PBE+D3(BJ) predicts that a sheet of ReWS4 (Pm) (1 layer) has a cleavage energy of 0.58 J/m².
PBE+D3(BJ) predicts that a free-standing 2D crystal of ordered In0.5Ga0.5S0.5Se0.5 (R3m) (4-layer-thick film) has a cleavage energy of 0.30 J/m².